First-principles data

| compound | space group | case | theory | remark | Debye temperature derived from elastic moduli [K] |
|---|---|---|---|---|---|
| La2FeO4 | Fmmm | - | MACE-MPA-0 (machine-learned potential) | not the ground state; doubtful | 350.4 |
| CsNaPb2F6 | R3 | - | DFT-PBE | - | 170.2 |
| ordered In0.5Al0.5Sb | P-4m2 | - | DFT-PBE | - | 230.4 |
| ZrMoN2 | P-6m2 | - | WC | - | 451.6 |
| Ga2BP3 | Cc | - | PET-OMAD-S (machine-learned potential) | - | 514.1 |
| HfTaC2 | P4/mmm | - | DFT-PBE | - | 564.9 |
| InAl2P3 | P3m1 | - | DFT-PBE | - | 417.5 |
| SrCaAsBr | Pmm2 | using the SrCaAsI cell parameters | DFT-PBEsol | - | 102.4 |
| Al2Pb | I4/mmm | - | rev-vdW-DF2 | doubtful: it relaxed to a cell whose proportions differ from the given one's by over 8% | 103.5 |
| CsKHCl | P4mm | - | DFT-PBEsol | - | 158.6 |
| InAuSb2 | P3m1 | - | DFT-PBE | - | 85.24 |
| LuYO3 | P3m1 | - | DFT (LDA) | - | 380.5 |